r²SCAN gives the neutral Cu interstitial (Cu_i) in TiSc2SiO7 (Cm) (33-atom cell) a total magnetization of the cell of 1 μ_B and a largest on-site spin moment of 0.345 μ_B. LDA gives Zn substituting for Ga (site 2 of 2) in YScGa4N6 (Cm) (25% Zn) a total magnetization of the cell of 0.965 μ_B and a largest on-site spin moment of 0.299 μ_B. PBEsol predicts that C substituting for N (site 4 of 6) in Al3B5N8 (Cm) (1 in 16) (remark: doubtful) has a total magnetization of the cell of 0.500 μ_B and a largest on-site spin moment of 0.143 μ_B. PBEsol gives a Sb substitutional on S (Sb_S) (site 1 of 3) in wurtzite-stannite AZTS (1 in 16) a total magnetization of the cell of 1 μ_B and a largest on-site spin moment of 0.157 μ_B.